DFT results

We ran WC on trigonal SrCaMgH6 (No. 156) and found that its harmonic average of the effective mass of holes over crystal directions is 0.399 m₀.

We ran GGA-PBEsol on monoclinic Sr2HfPtO6 (No. 12) (remark: doubtful) and found that its harmonic average of the effective mass of holes over crystal directions is 3.243 m₀.

When triclinic C15H15N3O2 (No. 2) (external pressure of 1 GPa) is calculated with vdW-DF-C09, the harmonic average of the effective mass of holes over crystal directions is 2.530 m₀.

We ran PBEsol+D3 on Se (C2/c) (at 2 GPa) (remark: doubtful: the gap is so narrow that the bands may be inverted) and found that its harmonic average of the effective mass of holes over crystal directions is 0.173 m₀. Experimentally, Se (trigonal, P3121) at ambient pressure has a hole mass of 1.4 m_e (density-of-states).

We ran DFT-LDA on tetragonal BiInOS2 (No. 129) and found that its harmonic average of the effective mass of holes over crystal directions is 0.775 m₀.

When monoclinic C2H2N6O4 (No. 14) (external pressure of 2 GPa) is calculated with PBEsol+D3(BJ) (remark: doubtful), the harmonic average of the effective mass of holes over crystal directions is 5.681 m₀.

When LiLa2O3H (Immm) (+3% shear strain between [100] and [010]) is calculated with MS-PBEl, the harmonic average of the effective mass of holes over crystal directions is 0.974 m₀.

When tetragonal Cs2GeCl5Br (No. 107) is calculated with r2SCAN+D3(BJ) (remark: doubtful), the harmonic average of the effective mass of holes over crystal directions is 1.547 m₀.

When tetragonal Pb2Mg2SSe3 (No. 99) (external pressure of 6 GPa) is calculated with GLLB-SC, the harmonic average of the effective mass of holes over crystal directions is 0.313 m₀.

When trigonal NaAcFeH6 (No. 156) is calculated with GGA-PBEsol (remark: doubtful), the harmonic average of the effective mass of holes over crystal directions is 7.671 m₀.

When α-Al4SiC4 is calculated with GLLB-SC, the harmonic average of the effective mass of holes over crystal directions is 1.085 m₀.

When monoclinic Cs2SiS3 (No. 12) (uniaxial strain ∥ [100]: +1%) is calculated with GGA-PBEsol, the harmonic average of the effective mass of holes over crystal directions is 1.841 m₀, the elastic strain energy is 0.192 meV per atom and the σ (uniaxial, tension positive) is 0.232 GPa.

When monoclinic benzene (C6H6) (No. 14) (under biaxial strain of +1.5% in the (001) plane) is calculated with r2SCAN+D3(BJ) (remark: doubtful), the harmonic average of the effective mass of holes over crystal directions is 2.549 m₀.

We ran mTASK on orthorhombic PbMg2Se2Te (No. 71) (uniaxial strain ∥ [001]: +1.5%) and found that its harmonic average of the effective mass of holes over crystal directions is 0.152 m₀.

When rhombohedral YSc3O6 (No. 148) is calculated with HSE (remark: doubtful), the harmonic average of the effective mass of holes over crystal directions is 2.120 m₀.

When hexagonal CdAt2 (No. 186) is calculated with rev-vdW-DF2, the harmonic average of the effective mass of holes over crystal directions is 0.573 m₀.